Calculated properties

Calculations on a neutral cobalt-site vacancy (site 2 of 4) in tetragonal Fe$_8$Co$_7$Ni in I4/mmm, #139 (32-atom cell, from the pure elements) with PBEsol yield a formation energy E$_f$ of 1.57 eV.
Calculations on neutral interstitial sulfur in monoclinic HfTiS$_4$ in P2$_1$/m, #11 (36-atom cell, from the pure elements) with r²SCAN+rVV10 (remark: doubtful: it includes the strain energy of another functional's geometry) yield a formation energy E$_f$ of 1.08 eV.
Calculations on a neutral sulfur-site vacancy (site 3 of 3) in orthorhombic Ca$_2$SnS$_4$ in Ama2, #40 (28-atom cell, from the pure elements) with vdW-DF3-opt2 (remark: doubtful: it includes the strain energy of another functional's geometry) yield a formation energy E$_f$ of 1.34 eV.
Calculations on a neutral platinum-site vacancy (site 3 of 3) in orthorhombic Pt$_5$NiGe$_4$ in Amm2, #38 (30-atom cell, from the pure elements) with PBEsol yield a formation energy E$_f$ of 1.06 eV.
With vdW-DF2, we obtain for neutral cadmium on the tin site in tetragonal Cd$_3$SnTe$_4$ in I$\bar{4}$2m, #121 (32-atom cell, from the pure elements) a formation energy E$_f$ of -0.59 eV.
Calculations on a neutral sulfur-site vacancy (site 4 of 6) in trigonal MgCdZn$_4$S$_6$ in P3m1, #156 (36-atom cell, from the pure elements) with mBEEF (remark: doubtful: it includes the strain energy of another functional's geometry) yield a formation energy E$_f$ of 4.18 eV.
Calculations on neutral chlorine on the bromine site in orthorhombic BrCl in Cmcm, #63 (32-atom cell, Br-rich) with rev-vdW-DF2 yield a formation energy E$_f$ of 0.93 eV.
With r²SCAN-L, we obtain for neutral tellurium on the selenium site in tetragonal Al$_2$TeSe$_4$ in I4/m, #87 (28-atom cell, from the pure elements) a formation energy E$_f$ of 0.61 eV.